Calculated properties

| Compound | Space group | Case | Functional | Remark | Result |
|---|---|---|---|---|---|
| Ti | P63/mmc, #194 | free-standing [2-1-10] nanowire (d = 0.47 nm), 3 atoms in one repeat length | PBEsol on rescaled r2SCAN geometries | this method missed its lab check on elements' work functions | work function 3.69 eV |
| a bilayer of SnSSe (Se-Sn-S from the bottom) on ZrS2 in AbC CbA stacking | - | sites lettered from the bottom, anions in capitals, strained to a common lattice | rev-vdW-DF2 | not checked against measurements; sensitive to the choice of valence shells | energy relative to AbC AcB stacking 72.60 meV per unit cell; interlayer spacing between the facing atomic planes 3.562 Å |
| gaseous GeMe3(OiPr) | - | name: isopropoxytrimethylgermane | binary-encounter-Bethe (BEB) theory on G0W0 levels//ωB97X-D3(BJ) | this method missed its lab check | peak total electron-impact ionization cross section 23.8 Å² |
| silanol-terminated SiO2(101) in the α-cristobalite structure, αOH = 4.9 OH/nm² (single silanols only) | - | reaction O-Ru(EtCp)* + O3 → O-Ru(EtCpO3)* (oxidant's insertion; following O-H* + Ru(EtCp)(dmpd) → O-Ru(EtCp)* + Hdmpd; the grafted Ru is bonded to one O and one OH of the surface; dmpd = 2,4-dimethylpentadienyl), periodic surface cell, 1.63 nm² | RPBE//r2SCAN+rVV10 | not checked against measurements; a spin crossing wasn't calculated; its electronic state is in doubt; one determinant describes ozone poorly | transition-state energy (relative to the separated reactants) 0.45 eV; reverse barrier (largest rise from a minimum to a saddle) 0.59 eV |
| alpha-Al2O3 | R-3c, #167 | cobalt in an interstitial position, charge 0, spin 1/2, about C1 symmetry, nucleus: O with 4 Al at 1.89 to 2.00 Å and 1 Co at 2.24 Å, 2.24 Å from the atom with the most spin | r2SCAN on HSE06 geometries | this charge is never the stable one; in a test radical the isotropic part was over 25% off the all-electron value | isotropic ¹⁷O hyperfine coupling a -36.0 MHz; axial ¹⁷O hyperfine coupling b (A∥ = a + 2b) -4.85 MHz |
| reaction Al(hfac)I2* → AlI2* + hfac* on Al/Cu-terminated θ-CuAl2(101) | - | hfac: hexafluoroacetylacetonate | harmonic transition-state theory on r2SCAN+rVV10//rev-vdW-DF2 | the same calculation in rev-vdW-DF2 missed its lab check on barriers; DFT didn't follow the whole path | log10 of the forward rate constant in s⁻¹ (200 °C) 6.0; log10 of the forward rate constant in s⁻¹ (300 °C) 7.3; log10 of the forward rate constant in s⁻¹ (400 °C) 8.2; log10 of the reaction probability per collision from the gas (300 °C) 0.0 |
| a-In-Zn-O (cation ratio In:Zn = 2:1) | - | O atom (bonded to 2 In and 2 Zn; 3.74 Å from the defect) at an O vacancy holding one H (charge -1; as H on metal; the missing O was bonded to 3 In; nearest metals In at 1.7 Å, In at 2.3 Å, In at 2.5 Å, In at 3.0 Å and In at 3.0 Å) | DFT-r2SCAN | not checked against measurements; a learned potential made the glass; the structure isn't a minimum in HSE06; it may ionize in a larger cell; metals trap two of the electrons, and in HSE06 such forms are almost never as stable as charge +1; without the cell's charged background, about 0.2 eV higher per unit of positive charge; with the core hole its sign may differ | initial-state O 1s binding-energy shift (relative to its element's mean in the defect-free film) 0.09 eV; initial-state O 1s binding-energy shift (relative to the same atom without the defect) -0.08 eV |
| O adsorbed on clean Ir(111), coverage 1.3 nm⁻² | - | removal of one surface atom as Ir(g), 0.76 nm^2 surface supercell | RPBE//r2SCAN+rVV10 | not checked against measurements; an upper bound | removal energy (at the easiest site found, with any ligands taken from the surface) 7.74 eV |
| reaction Mo(CH2CHCH2)Cp(CO)2* + O* → Mo(CH2CHCH2)(CO)2* + cyclo[CH(O)CHCHCHCH]* on Mo(111) | - | - | harmonic transition-state theory on RPBE//rev-vdW-DF2 | the barrier may be far too high, as the path may not begin at the reactant's lowest pose; only an estimate, as no saddle converged | log10 of the forward rate constant in s⁻¹ (200 °C, per site at unit coverages) -5.8; log10 of the forward rate constant in s⁻¹ (300 °C, per site at unit coverages) -2.3; log10 of the forward rate constant in s⁻¹ (400 °C, per site at unit coverages) 0.1; log10 of the backward rate constant in s⁻¹ (300 °C, per site at unit coverages) -0.1 |
| a parallel bilayer of H-WTe2 on ZrS2 in AbC AbA stacking | - | sites lettered from the bottom, anions in capitals, strained to a common lattice | HSE06 on r2SCAN+rVV10 geometries | not checked against measurements; rough, as the gap is nearly or fully closed | calculated band gap 0.03 eV |
| SiO2/Si3N4 interface | - | added As atom (bonded to 1 N at 1.81 Å, 1 O at 1.90 Å and 1 Si at 2.51 Å; at the interface) at a Si dangling bond (backed by two N and one O) with As in place of the Si (charge -2; at the interface) in a stack | DFT-HSE06 | one small model of the interface | intrinsic-atomic-orbital (IAO) charge of As (ground state) 0.47 e |
| monoclinic HfO2 | P21/c, #14 | complex of carbon substituting for oxygen and sulfur substituting for oxygen, global-minimum configuration found for each charge state | DFT-HSE06 | the supercell may bias an open shell's anisotropy; not checked against measurements | slope of the formation energy with tensile biaxial strain in the (001) plane (charge +1, Fermi level at the valence band top) -237 meV/%; slope of the formation energy with tensile strain under uniaxial stress along [100] (charge +1, Fermi level at the valence band top) -47 meV/% |
| bare Rh(111) | - | band of the symmetric Rh-N stretch of NH2 bonded to two Rh (2 modes per cell) at the reacting site after the step N2H4 → NH2* + NH2* (N2H4 dissociates at its N-N bond), 1.0 nm² cell | DFT-PBEsol | the product may have lower forms | mean length of the stretching bonds 2.045 Å |
| an extra W atom in amorphous SiO2 | - | mean over cells' lowest sites | DFT-r2SCAN | not checked against measurements; a learned potential made the glass | transition level above valence band (+3/+2) 0.82 eV; transition level above valence band (+2/+1) 1.87 eV; transition level above valence band (+1/0) 3.26 eV |
| periclase (MgO) | - | vanadium substituting for magnesium, charge 0, spin 3/2, about Oh symmetry, nucleus: O with 5 Mg at 2.08 to 2.11 Å and 1 V at 2.14 Å, 2.14 Å from the atom with the most spin, mean of 6 alike | DFT-HSE06 | - | isotropic ¹⁷O hyperfine coupling a 1.20 MHz; axial ¹⁷O hyperfine coupling b (A∥ = a + 2b) 0.96 MHz; quadrupole coupling eQVzz/h of ¹⁷O -0.67 MHz; field-gradient asymmetry η 0.00; net spin on the atom (in its Voronoi cell) 0.045 electrons; net s spin on the atom (in its PAW sphere) -0.001 electrons |
| w-AlN | - | complex of yttrium substituting for aluminum and a nitrogen vacancy, charge state +3 | DFT-r2SCAN | such values missed their lab check, which had only other elements | initial-state Al 2p binding-energy shift from the perfect crystal (mean over 2 atoms 2.8 Å from the defect's centre) 2.12 eV; initial-state Al 2p binding-energy shift from the perfect crystal (one atom 3.0 Å from the defect's centre) 1.75 eV; initial-state Al 2p binding-energy shift from the perfect crystal (mean over 2 atoms 3.3 Å from the defect's centre) 1.10 eV |
| AlCu3 | Pmmn, #59 | freestanding (100) thin film (t = 0.63 nm), with the a axis shorter than b, 3 atomic layers, 300 K, current along [001], by projection on atomic spheres | DFT-r2SCAN | - | share of the ballistic conductance (layer 1 from the top, Al/Cu) 35.0 %; share of the ballistic conductance (layer 2 from the top, Al/Cu) 30.0 % |
| amorphous oxide with a metal composition of In:Ga:Zn = 5:1:3 | - | Zn atom (bonded to 4 O; 3.86 Å from the defect) at interstitial H (charge +1; as a hydroxyl; nearest metals Zn at 2.4 Å, Ga at 2.4 Å, In at 2.4 Å, In at 2.5 Å and Zn at 2.6 Å) | LAK on r2SCAN geometries | such values missed their lab check; a learned potential made the glass; the sign means little, as η is near 1 | quadrupole coupling C_Q of ⁶⁷Zn -21.5 MHz |
| cubic Y2O3 | - | cobalt substituting for yttrium, global-minimum configuration found for each charge state | DFT-HSE06 | the supercell may bias an open shell's anisotropy; not checked against measurements | change in formation energy at a hydrostatic volume change of -1.5% (charge -1, Fermi level at the valence band top) -80 meV; change in formation energy at a hydrostatic volume change of +1.5% (charge -1, Fermi level at the valence band top) 72 meV; change in formation energy at -2% biaxial strain in the (001) plane in the most favourable orientation (charge -1, Fermi level at the valence band top) -164 meV; change in formation energy at +2% biaxial strain in the (001) plane in the most favourable orientation (charge -1, Fermi level at the valence band top) 16 meV; change in formation energy at -1% strain under uniaxial stress along [110] in the most favourable orientation (charge -1, Fermi level at the valence band top) -46 meV; change in formation energy at +1% strain under uniaxial stress along [110] in the most favourable orientation (charge -1, Fermi level at the valence band top) -6 meV |
| bare (110) surface of rutile GeO2 | - | etch step CF3I(g) → CF3 (on 1 O) + I (on 1 Ge) (CF3I breaking its C-I bond), supercell cross-section 1.07 nm² | HSE06-D3(BJ)//r2SCAN+rVV10 | not checked against measurements; sensitive to the slab's thickness | adsorption energy before reaction (negative if bound) -0.76 eV; reaction energy (from the separated reactants to the product) -1.92 eV |
| SiClI on a tetragonal MoSi2(110) surface terminated by both Mo and Si atoms | - | - | rev-vdW-DF2 | some starts fell apart, so it may be short-lived | shortest bond from adsorbate Cl to surface Mo 2.48 Å; shortest bond from adsorbate Si to surface Mo 3.09 Å; Cl-Si bond length within the adsorbate 2.41 Å |
| amorphous Ga2O3 | - | O atom (bonded to 3 Ga; 3.21 Å from the defect) at interstitial H (charge -1; as a hydroxyl; nearest metals Ga at 2.3 Å, Ga at 2.5 Å, Ga at 2.7 Å, Ga at 2.8 Å and Ga at 3.0 Å) | DFT-r2SCAN | such values missed their lab check; a learned potential made the glass; metals trap two of the electrons; includes a lasting rearrangement of the glass | quadrupole coupling C_Q of ¹⁷O 3.72 MHz; field-gradient asymmetry η 0.50 |
| a-In-Zn-O (cation ratio In:Zn = 1:2) | - | Zn atom (bonded to 5 O; to 4 O without the defect; 3.57 Å from the defect) at an O vacancy (charge 0; the missing O was bonded to 1 In and 2 Zn; nearest metals Zn at 1.6 Å, Zn at 1.6 Å, In at 1.9 Å, Zn at 3.3 Å and Zn at 3.4 Å) | DFT-r2SCAN | not checked against measurements; a learned potential made the glass; with the core hole its sign may differ | initial-state Zn 1s binding-energy shift (relative to its element's mean in the defect-free film) -0.02 eV; initial-state Zn 1s binding-energy shift (relative to the same atom without the defect) -0.01 eV |
| F-for-O substitution in amorphous Ga-Zn oxide with 1 Ga to every 5 Zn | - | on the site of a host O formerly bound to Zn (1.93 Å), Zn (1.95 Å), Zn (1.95 Å) and Zn (2.02 Å) | DFT-HSE06 | a learned potential made the glass; not checked against measurements; one site in one model | Fermi level, counted upwards from the conduction band minimum, at which the ion takes two electrons and parts into a neutral O vacancy and a distant ion (charge +1) -0.08 eV |